compound & space group & case & functional & remark & highest phonon wavenumber at q = 0 (without LO–TO splitting) [cm-1] \\
\hline
trigonal ZrHfNbN$_3$ & P3m1 & -2.25% biaxial strain parallel to (0001) & DFT (PBEsol) & without LO-TO splitting & 563 \\
rhombohedral LuCuOS & R$\bar{3}$m & - & DFT (PBEsol) & without LO-TO splitting & 481 \\
trigonal ReFePd & P3m1 & - & HSE06 hybrid DFT & not the ground state; doubtful; without LO-TO splitting & 314 \\
PbCd3S4 & Cm & - & r2SCAN meta-GGA & without LO-TO splitting & 307 \\
trigonal InAl$_5$AsSb$_5$ & P3m1 & +3% biaxial strain parallel to (11$\bar{2}$0) & r2SCAN meta-GGA & without LO-TO splitting & 338 \\
tetragonal CaRh$_2$GaSi & I4mm & under 10 GPa pressure & DFT (PBEsol) & without LO-TO splitting & 413 \\
trigonal ZrSn$_2$S$_3$Se$_3$ & P3m1 & +1% biaxial strain parallel to (0001) & r2SCAN+D3(BJ) & without LO-TO splitting & 324 \\
monoclinic LAO & P2$_1$/m & - & PET-OMAD-S (machine-learned potential) & doubtful: it relaxed to a cell whose proportions differ from the given one's by over 8%; without LO-TO splitting & 699 \\